Calculated properties

[revPBE+D3] monoclinic K3YF6 (remark: the highest of several in any direction): zone-center LO phonon frequency = 445 cm^-1
[r2SCANh] rock-salt NbC in Fm-3m (remark: the same as its TO mode, since it is a metal in this method): zone-center LO phonon frequency = 522 cm^-1